In4Se3S in P3m1, Zn substituting for In (site 4 of 4), 1 in 16 by PBE+D3(BJ) (remark: doubtful: the moment doesn't fit the electron count, so bands are partly filled on this k-mesh) => computed width of the largest electronic gap close to E<sub>F</sub> 0.210 eV, computed energy gap between occupied and unoccupied states 0.000 eV
gallium selenide, 2D form, with +2% equibiaxial strain applied in the sheet plane by PBEsol => computed width of the largest electronic gap close to E<sub>F</sub> 1.637 eV, computed energy gap between occupied and unoccupied states 1.637 eV